Calculated properties

Crystal	Space group	Theory	ΔH_f [eV/atom]
rhombohedral In₃BSbAs₃	R3m	GAM	0.2